First-principles data

r2SCAN meta-GGA predicts that a Zn atom (bonded to 4 O at 1.85 to 2.09 Å) in amorphous ternary oxide containing gallium and zinc in a mole ratio of 2 to 1 (quenched, defect-free, sample ID 8) (remark: such values missed their lab check; a learned potential made the glass) has a nuclear quadrupole coupling constant C_Q of ⁶⁷Zn of -26.7 MHz and an EFG asymmetry parameter η of 0.42.

r2SCAN+rVV10 predicts that GaN(10-10) passivated by one OH on each outermost Ga and one H on each outermost N, with 6.1 HF per nm² adsorbed (A = 0.99 nm² per surface cell) (remark: a rebuilt layer, which a real surface needn't reach; from a provisional projection) has a F-Ga ICOHP (avg.), added F attached to 1 Ga of -6.00 eV and an ICOBI_avg (F–Ga) for added F with 1 F–Ga bonds of 0.53.

ωB97M-V//ωB97X-D3(BJ) gives gaseous CoCp(NCMe)⁻ (anion of: (acetonitrile)(cyclopentadienyl)cobalt) a 2S+1 (ground state) of 2.

optB88-vdW//rev-vdW-DF2 gives the reaction Ni(tmeda)Cl2* → Ni(tmeda)Cl* + Cl* on Ni/Si-terminated NiSi(111) precovered with 2.6 H per nm² (1.54 nm² cell, tmeda: tetramethylethylenediamine) (remark: the same calculation in rev-vdW-DF2 missed its lab check on clean surfaces' barriers; any barrier to entering the layer is left out) an energy of the activated complex relative to the reactant in the gas phase of -1.82 eV.

DFT (PBEsol) predicts that the band of the Si-H stretch of SiH bonded to three Si (one mode per cell) at the reacting site before the step Cl* + H* → HCl(g) (at two top atoms that face each other across a trough (Ge-Cl and Ge-H)) on otherwise H-covered Si(110) (1.3 nm² cell) (remark: not checked against measurements; rough, from few k-points) has a total in-plane IR intensity per cell (both components added) of 27 km/mol.

r2SCAN+rVV10 predicts that the reaction CoCp(CO)2 → Co(C5H5)(CO)* + CO (neutral ligand's displacement) on β-Si₃N₄ (0001) surface with NH₂ and NH densities of 6.0 and 6.0 nm⁻², respectively (lateral cell area of 1.50 nm²) (remark: not checked against measurements; a spin crossing wasn't calculated; its electronic state is in doubt) has an Ea from the adsorbed state of 1.44 eV, a transition-state energy relative to the separated reactants of 0.87 eV and an energy barrier of the reverse surface reaction, from adsorbed products of 0.25 eV.

LAK on r2SCAN geometries gives a Ga atom (neighbours O at 1.80, 1.85, 1.88 and 1.90 Å; nearest metal Zn at 3.07 Å; 2.41 Å from the defect) at interstitial H (charge +1; as a hydroxyl; nearest metals Ga at 2.4 Å, Zn at 2.4 Å, Zn at 2.5 Å, Ga at 2.6 Å and Zn at 2.7 Å) in amorphous Ga-Zn oxide (Ga:Zn = 1:5) (remark: such values missed their lab check; a learned potential made the glass) a ⁷¹Ga quadrupole coupling C_Q (eQV_zz/h) of -14.1 MHz and an EFG asymmetry parameter η of 0.86.

r2SCAN on r2SCAN+rVV10 geometries predicts that an F atom (bonded to Hf of the surface) of reacted ClF3 (split into ClF2 (on Hf) and F (on Hf)) on amorphous HfO2 with 6.7 F per nm² (coverage 0.84 per nm²) (remark: one small patch, and a learned potential made the glass; the surface is metastable, as it has a lower form; other products may be lower) has an initial-state Bader charge of F (no core hole) of -0.66 e, a Bader charge on F in the core-hole state, including the charge of the hole of 0.02 e and a number of electrons gained by the adsorbate on core-hole formation from Bader analysis, which overestimates the charge transfer of 0.22.

HSE06 on r2SCAN+rVV10 geometries gives Cd-substituted ZnS in the zinc blende structure, with a Cd cation site fraction of 4.17% (zero stress, one Zn₄₆Cd₂S₄₈ special quasirandom structure (SQS)) (remark: this method missed its lab check) a computed energy gap (counting any defect levels) of 3.35 eV.

HSE06 (partly with r2SCAN force constants) + T-matrix and Boltzmann transport predicts that a substitutional Ba atom (Ba(C)) in diamond (carbon) (charge state +2, 2 unpaired electrons, free-carrier scattering neglected, defect concentration 1 × 10²⁰ cm⁻³) (remark: the same calculation in r2SCAN missed its lab check on dopants that give free carriers; leaves out scattering by the defect's spin or reorientation; from a small supercell, whose images affect the defect strongly) has a mode-averaged phonon scattering rate at 4 THz due solely to defect-induced mass disorder of 8.9 ns⁻¹, a mode-averaged phonon scattering rate at 6 THz due solely to defect-induced mass disorder of 220 ns⁻¹, a mode-averaged phonon scattering rate at 8 THz due solely to defect-induced mass disorder of 730 ns⁻¹, a mode-averaged phonon scattering rate at 12 THz due solely to defect-induced mass disorder of 96 ns⁻¹, a mode-averaged phonon scattering rate at 16 THz due solely to defect-induced mass disorder of 59 ns⁻¹ and a mode-averaged phonon scattering rate at 24 THz due solely to defect-induced mass disorder of 75 ns⁻¹.

r2SCAN ΔSCF gives a defect pair of a substitutional Bi atom and a substitutional P atom (Bi(Ge)–P(Ge)) in diamond-cubic germanium (at the measured lattice, charge 0, atom: P with 3 Ge at 2.36 Å, part of the defect) (remark: such values missed their lab check, which had only other elements; one k-point can split like atoms by about 0.3 eV) a P 2p core-level binding energy shift relative to substitutional P on the Ge site in charge state +1 of -1.37 eV, an initial-state contribution to the P 2p core-level shift relative to substitutional P on the Ge site in charge state +1 of -1.29 eV and a final-state screening term in ΔEB(P 2p) relative to P_Ge(q = +1) of -0.08 eV.

LC-ωPBE-D3(BJ)/SMD//B3LYP-D4 gives H₃O⁺-assisted cleavage of the V–O bond by HF in water for the VO(OH)₂-OVO(OH)₂ cluster model of V₂O₅ (with 3 extra waters treated explicitly, 1 mol L⁻¹ preassembled etchant, metal first coordinates the incoming group) (remark: this method missed its lab check; includes the metal's uptake of water; the metal may hold too few waters; forms with a further bridge, which can be much lower, were left out) a relative Gibbs energy ΔG of the intermediate (bond uncleaved, incoming non-water group bound to the metal, 25 °C, separated reactants as zero) of 11.7 kJ mol⁻¹.

DFT (PBEsol) gives perovskite PbTiO3 with 2 Zr for Ti in 8 formula units (one quasi-random cell, stress-free, space group P4mm, pseudocubic axes a ≤ b ≤ c) (remark: not checked against measurements; functionals give different forms of the perovskite cell; the cell is polar, so this may be a frozen ferroelectric's response; includes local shifts around the defects) a polarization estimated from nominal ionic charges of 62.5 μC/cm².

r2SCAN on HSE06 geometries predicts that a Mn atom occupying a Hf lattice site (Mn(Hf)) in hafnon (hafnium silicate) (charge -1, spin 2, about C2v symmetry, nucleus: O with 1 Si at 1.61 Å, 1 Hf at 2.07 Å and 1 Mn at 2.22 Å, 2.22 Å from the atom with the most spin, mean of 2 alike) has a ¹⁷O quadrupolar coupling constant CQ of -2.77 MHz and a site spin magnetisation (Voronoi-cell integration) of 0.044 electrons.

PBEsol (partly with r2SCAN force constants) + T-matrix and Boltzmann transport gives interstitial N (Nᵢ) in 4H-silicon carbide (4H, q = -1, n_def = 1×10²⁰ cm⁻³, T = 300 K, RTA without phonon-carrier scattering) (remark: the same calculation in r2SCAN missed its lab check on dopants that give free carriers; the defect's scattering is probably a little low; from a small supercell, whose images affect the defect strongly) a frequency below which phonons carry 50% of the heat of 2.6 THz and a phonon MFP at 50% thermal conductivity accumulation of 450 nm.

HSE06 hybrid DFT gives the fluorine-on-oxygen substitutional defect in amorphous indium-gallium-zinc oxide (In:Ga:Zn molar ratio of 1:1:4) (4-fold O site, pre-defect distances 1.97/1.97 Å to Zn and 2.08/2.48 Å to In) (remark: a learned potential made the glass; not checked against measurements; one site in one model) a Fermi level, counted upwards from the conduction band minimum, at which the ion takes two electrons and parts into a neutral O vacancy and a distant ion (charge +1) of 0.46 eV.